beta-MoB2 in R-3m, Al substituting for Mo, 1 in 8 by r2SCAN -> density of states within about 0.4 eV of the Fermi level 0.221 states/eV per atom
ordered Ir₃Te₇.₅Se₀.₅ in P1̄, distant dopant pair by PET-MAD-S 1.6 (machine-learned potential) -> interaction energy of the pair (negative for attraction) 0.004 eV
FeCo₂S₄ in I4₁/amd, neutral point defect Fe_Co, 28-atom cell, chemical potentials of the pure elements by AM05 (remark: doubtful: it includes the strain energy of another functional's geometry) -> formation energy 0.17 eV
NaLiWO₄ in R3 by r2SCAN -> formation energy -2.35 eV/atom
RbCuTe3 in C2/c, Pd substituting for Cu, 1 in 6 by r2SCAN -> lattice constant a 7.741 Å, lattice constant b 10.91 Å, lattice constant c 7.991 Å, mean distance from the doped site to its 5 nearest neighbours 2.707 Å, change in volume per atom 0.607 %
ordered W₀.₅Mo₀.₅Pt₂(1 1 0) slab in P4/mmm, 3.9 Å thick by rev-vdW-DF2 -> work function 5.29 eV
MgCd₂O₃(1 0 0) slab in Cmc2₁, 15.8 Å thick by r2SCAN -> electron affinity 4.60 eV
SrMg₄(1 0 0) slab in I4/m, 10.8 Å thick by HSE06 (remark: doubtful: the cells may differ in a second way, such as a distortion that only some of them made, so their differences needn't come from the stated change) -> work function 2.81 eV
Pd6Cu2Ge in C2/m by PBEsol -> bulk modulus 186 GPa
Sc₂N(112̄0) slab in R3̄m, 4.8 Å thick by PBEsol -> density of states within about 0.2 eV of the Fermi level 1.246 states/eV per atom
Hf₄AuZn₃ in Pmm2, point defect Zr_Hf (next to 2 Au, 6 Hf and 5 Zn), 1-in-16 replacement by MS1 (remark: doubtful: it includes the strain energy of another functional's geometry) -> substitution energy -0.17 eV
TaPt2S2Se4 in Cm by HISS -> theoretical band gap 0.00 eV
Hf₈W₄Al₁₁Sn in C2/m by TPSS -> density of states within about 0.4 eV of the Fermi level 0.611 states/eV per atom
In₂Ga₂Al₃As₇ in Cm, neutral point defect Ga_Al (site 3 of 3), 56-atom cell, chemical potentials of the pure elements by r2SCAN -> formation energy 0.38 eV
Mn₄FePtNi₄(1 1 0) slab in P4/m, 4.7 Å thick by HSE06 -> work function 3.83 eV
K2Sn3Te5 in C2/m, (100) surface, 13.6 Å film by PET-MAD-S 1.6+D3(BJ) (machine-learned potential) -> surface energy 0.24 J/m2
Fe4Co3PtNi2 in Amm2 by HISS -> net magnetic moment 1.95 μB/atom
Hf3Se4Te2 in C2/m by HSE06+D3 -> lattice constant a 14.84 Å, lattice constant b 3.821 Å, lattice constant c 9.172 Å, density 7.421 g/cm³, mean distance to the nearest neighbour 2.704 Å, β of the conventional cell 107.8 °
Hf2Ti2N3 in P-1 by HSE06 -> density of states within about 0.4 eV of the Fermi level 0.333 states/eV per atom
TiSiSb(1 0 0) slab in P4/nmm, 9.0 Å thick by PBEsol -> surface energy 1.65 J/m2
Ca₂Co₃O₈ in C2/m, point defect Ru_Co (site 1 of 2), 1-in-6 replacement by HSE06 -> density of states within about 0.4 eV of the Fermi level 0.096 states/eV per atom, spin polarisation near the Fermi level -99.85 %, net spin moment of the cell 7 μB, largest spin moment on one atom 1.866 μB
TaSn₂Se₆ in C2/m, ultrathin sheet, 2 monolayers by MS-PBEl -> work function 5.19 eV
IrPdNi2Si2 in P4mm, Bi substituting for Si (next to 1 Ir, 4 Ni and 4 Pd), 1 in 8 by vdW-DF3-opt1 -> density of states within about 0.4 eV of the Fermi level 0.362 states/eV per atom
Ca₂MnBiO₆(0 1 0) slab in C2/m, 8.3 Å thick by r2SCAN+rVV10 (remark: not the ground state) -> work function 4.96 eV
Ta₅Sb in P2/m by r2SCAN -> theoretical band gap 0.00 eV
CdZn3S2Te2 in R3m by r2SCAN -> lattice constant a 4.131 Å, lattice constant c 41.13 Å
Co₇Pd₄Ni₅ in Pmm2, point defect Ir_Co (site 5 of 7), 14.3% Ir-doped by WC -> density of states within about 0.4 eV of the Fermi level 1.255 states/eV per atom, spin polarisation near the Fermi level -59.74 %, net spin moment of the cell 15.81 μB, largest spin moment on one atom 1.890 μB
BaGaTaO₅(0 1 0) slab in C2/c, 9.4 Å thick by r2SCAN+D3(BJ) -> electron affinity 3.68 eV
Li2ZnSiS4 in I-4, (100) surface, 13.8 Å film by HISS -> ionization energy 7.44 eV
ordered TiMnCoSn₀.₂₅Ge₀.₇₅ in P4̄3m by BLYP (remark: doubtful: it includes the strain energy of another functional's geometry) -> energy of mixing from TiMnCoGe and TiMnCoSn in the F-43m structure 13.28 meV/atom
Sr₃Pt₇Au₂ in C2/m, point defect Cd_Au, 1-in-6 replacement by vdW-DF-cx -> density of states within about 0.4 eV of the Fermi level 0.514 states/eV per atom
In₄Ga₂P₃As₃ in P4̄m2, neutral point defect V_In (site 2 of 2), 24-atom cell, chemical potentials of the pure elements by PBEsol -> formation energy 3.12 eV